Simulation summary

| crystal | symmetry | method | total spin moment M_spin with spin–orbit coupling (SOC) [μB per formula unit] |
|---|---|---|---|
| tetragonal Ba2RuIrSi2 | P-4m2, no. 115 | r2SCAN+rVV10 | 0.77 |
| trigonal BaSrAu | P3m1, no. 156 | r2SCAN+rVV10 | 0.16 |
| monoclinic Ba6IrO2 | C2/c, no. 15 | r2SCAN+rVV10 | 0.63 |